[TASK] interstitial H near the Al2O3/Al0.25Ga0.75N(0001) interface, amorphous Al2O3 side of interface 1, 3.8 Å in, Al0.25Ga0.75N Ga face (0001), bonds to 1 O when q = +1, to 2 Al when q = -1 (remark: one site in one model; one charge is only metastable; its depth differs with its charge; the same calculation in HSE06 missed its lab check): Fermi level position above the Al0.25Ga0.75N VBM where the stable charge state changes between +1 and 0 = 4.28 eV
[HISS] N vacancy near the interface of Si3N4 on polar Al0.25Ga0.75N surfaces, interface 2, Al0.25Ga0.75N (000-1) (N face)/amorphous Si3N4, d = 2.3 Å into the Si3N4, site bonded to 3 Si atoms (remark: one site in one model; one charge is only metastable; the glass itself may hold the carrier; the defect moves or rebonds away from this site; includes a wider rearrangement of the stack; a lower state of another sort isn't counted; not converged with the cell's size; the same calculation in HSE06 missed its lab check): Fermi level position above the Al0.25Ga0.75N VBM where the stable charge state changes between +3 and +2 = 5.11 eV